First-principles data

LaRu3Pb2 (P6/mmm), at 6 GPa by vdW-DF2 => density of states within about 0.2 eV of the Fermi level 1.104 states/eV per atom, largest spin moment on one atom 0.000 μB
Si5C (I-4m2), +2% uniaxial strain along [001] by DFT-LDA => density of states within about 0.2 eV of the Fermi level 0.062 states/eV per atom
Au5Bi (R32), +1.6% uniaxial strain along [1-100] by DFT-LDA => density of states within about 0.2 eV of the Fermi level 0.263 states/eV per atom
Hf3V2N5 (R-3m), +3% biaxial strain in the (0001) plane, other dimensions held by DFT (PBEsol) => density of states within about 0.2 eV of the Fermi level 0.544 states/eV per atom, energy relative to the unstrained cell 35.10 meV/atom, mean in-plane stress, positive in tension 17.05 GPa